First-principles data

[r²SCAN] monoclinic Ba3 Cu2 O6 Sr1 (C2): average nearest-neighbor distance around Ba (CN = 7) = 2.734 Å, average nearest-neighbor distance around Sr (CN = 7) = 2.688 Å